DFT results

Q: What does MACE-MPA-0 (machine-learned potential) give for ordered Ba0.25Ca0.75Te (Pm-3m)?
A: The B0 is 35 GPa.